Simulation summary

Crystal & Space group & Method & Calculated energy band gap [eV] \\
\hline
MgIBr & P3m1 & r2SCAN+rVV10 & 3.92 \\